First-principles data

r2SCAN with spin–orbit coupling gives monoclinic O5 Te1 Zn2 (C2/c) a valence spin splitting of 0.00 meV, a valence spin splitting coefficient α of 0.00 eV Å, a conduction spin splitting of 0.00 meV and a conduction spin splitting coefficient α of 0.00 eV Å.

r2SCAN+U gives orthorhombic Ba2 Mn2 O5 (Imma) a log moment slope with log volume of 0.17 and a hydrostatic bulk modulus of 96.6 GPa.

DFT (r2SCAN) predicts that orthorhombic F4 Ga1 Li1 (Cmmm) has a nearest neighbours (Ga–F) of 1.83 Å and a nearest neighbours (Li–F) of 1.98 Å.

DFT (r2SCAN) predicts that monoclinic Cu1 Ga5 (P2_1/m) has a volume of 17.4 Å³/atom.

r2SCAN+rVV10 gives C18H20MnN4O8 (P-1) a formation energy of -0.42 eV/atom.

r2SCAN+rVV10 predicts that triclinic C3H9Li2NO7S (P-1) has an elastic constant (C24) of 5.0 GPa, an elastic constant (C25) of -0.4 GPa, an elastic constant (C26) of 2.7 GPa, an elastic constant (C34) of 8.0 GPa, an elastic constant (C35) of 2.8 GPa and an elastic constant (C36) of 2.8 GPa.

DFT (r2SCAN) predicts that cubic Co5 Se8 (F-43m) has a magnetisation of 0.062 T and a spin polarisation at Fermi level of 31 %.

DFT (r2SCAN) predicts that tetragonal Mn5 Nb4 Sc1 (P4/mmm) has a formation energy of 0.05 eV/atom.